TaC, (001) film, about 9 Å thick, with Ti for the outermost Ta
functional: SCAN
electron work function: 4.03 eV

3R-MoSSe [#160], freestanding sheet, 2 ML
functional: HSEsol
remark: doubtful
CBM depth below vacuum: 4.80 eV